Computed values

With DFT (r2SCAN), we obtain for the N_O substitutional defect near the SiO2/Al0.25Ga0.75N interface, polar-face model (2.5 Å inside the a-SiO2 layer, measured from interface 2 with the N-face (000-1) of Al0.25Ga0.75N, site bonded to 2 Si atoms) (remark: one site in one model; includes a wider rearrangement of the stack; not converged with the cell's size; the same calculation in HSE06 missed its lab check) a defect transition level (+2/+1) above EV of Al0.25Ga0.75N of 0.19 eV.
Calculations on interstitial H near the interface of Si3N4 on the polar faces of Al0.25Ga0.75N (2.0 Å into the Al0.25Ga0.75N from interface 2, the N face, (000-1), of Al0.25Ga0.75N against Si3N4, bonded to 1 N at charge +1, bonded to 3 Al at charge -1) with HISS (remark: one site in one model; the same calculation in HSE06 missed its lab check) yield a defect transition level (+1/-1) above EV of Al0.25Ga0.75N of 3.62 eV.
With DFT (r2SCAN), we obtain for an N-vacancy–2H complex near the interface of an Al2O3 overlayer on Al0.25Ga0.75N(0001) (1.5 Å deep in Al0.25Ga0.75N, interface 1, Ga-face (0001) Al0.25Ga0.75N/Al2O3) (remark: one site in one model; a metastable level in HSE06; the same calculation in HSE06 missed its lab check) a defect transition level (+1/0) above EV of Al0.25Ga0.75N of 2.71 eV and a defect transition level (0/-1) above EV of Al0.25Ga0.75N of 2.16 eV.